Calculated properties

Formula & Space group & System & Functional & Remark & Specific surface energy [J/m^2] & measured \\
\hline
tetragonal Ba5Y8Mn4O21 (121) & I4/m, #87 & - & DFT-r2SCAN & - & 1.1 & - \\
rock-salt NaCl & Fm-3m & (110) surface & DFT-r2SCAN & - & 0.3 & NaCl (Fm-3m): surface energy 0.3 J/m² (single crystal) \\
Heusler Co2MnSn (331) & - & - & DFT-PBEsol & - & 2.2 & - \\
tetragonal BaIn6 (101) & P4/nbm, #125 & - & DFT-r2SCAN & - & 0.5 & - \\
orthorhombic BaSi2 (001) & - & - & DFT-r2SCAN & - & 0.5 & - \\
monoclinic BeSiAsP (221) & Cc, #9 & - & DFT-r2SCAN & - & 1.2 & - \\
Ti5CuSb2 & I4/mcm & (100) surface & DFT-r2SCAN & - & 1.4 & - \\
Bi3ScO6 & R-3 & (10-11) surface & DFT-r2SCAN & - & 0.5 & - \\
cubic Cu3Ni4ScO12 (321) & Im-3, #204 & - & DFT-r2SCAN & perhaps lowered by a distortion & 1.4 & - \\
orthorhombic Co3Al2Ge2 (010) & Immm, #71 & - & DFT-r2SCAN & - & 1.6 & - \\
Hf3ZnO & Pm-3m & (310) surface & DFT-r2SCAN & perhaps lowered by a distortion & 1.5 & - \\
triclinic ordered AgI1.5Br0.5 (10-1) & P-1, #2 & - & r2SCAN+rVV10 & - & 0.2 & - \\